Calculated properties

At the r²SCAN + spin-orbit coupling level, conduction electrons in alpha-lithium nitride shows a (S²σ/τ)_max at room temperature of 10 ×10¹⁰ W/(m K² s), a (S²σ/τ)_max at T = 600 K of 31 ×10¹⁰ W/(m K² s) and a (S²σ/τ)_max at T = 900 K of 56 ×10¹⁰ W/(m K² s). According to HSE06 + spin-orbit coupling, p-type transport in CuPS3 (P4_2/mnm) has a (S²σ/τ)_max at room temperature of 14 ×10¹⁰ W/(m K² s), a (S²σ/τ)_max at T = 600 K of 30 ×10¹⁰ W/(m K² s) and a (S²σ/τ)_max at T = 900 K of 39 ×10¹⁰ W/(m K² s). According to r²SCAN + spin-orbit coupling, electrons in Rb2SeCl6 (Fm-3m) has a (S²σ/τ)_max at room temperature of 12 ×10¹⁰ W/(m K² s), a (S²σ/τ)_max at T = 600 K of 29 ×10¹⁰ W/(m K² s) and a (S²σ/τ)_max at T = 900 K of 40 ×10¹⁰ W/(m K² s). At the r²SCAN + spin-orbit coupling level, p-type transport in Au2O3 (gold(III) oxide) (Fdd2) (remark: The undoped crystal's own electrons and holes change the coefficient by 10 μV/K or more up to 10¹⁸ per cm³ at 900 K, and the second set's often at heavier doping and lower temperature too. Those values hang on the gap, and on giving electrons and holes the same relaxation time. r2SCAN usually makes a gap too narrow. HSE06 gives these bands a gap of 2.47 eV) shows a (S²σ/τ)_max at room temperature of 13 ×10¹⁰ W/(m K² s), a (S²σ/τ)_max at T = 600 K of 21 ×10¹⁰ W/(m K² s) and a (S²σ/τ)_max at T = 900 K of 23 ×10¹⁰ W/(m K² s).